Calculated properties

## amorphous In-Zn oxide (In:Zn = 5:1), H atom (neighbours In at 1.73 Å (which has 6 O), In at 2.19 Å (5 O); nearest O at 2.33 and 2.50 Å) at an O vacancy with one H 2.8 Å away (charge -1; as H on metal; the missing O was bonded to 3 In; the metals nearest to the vacant site are In at 1.5 Å, In at 1.9 Å, In at 2.3 Å, In at 2.8 Å and In at 3.4 Å)
r2SCAN meta-GGA results
remark: such values missed their lab check, which had only other elements; a learned potential made the glass; metals trap two of the electrons, and in HSE06 such forms are almost never as stable as charge +1
C_Q(²H): 0.072 MHz
quadrupole asymmetry parameter η: 0.06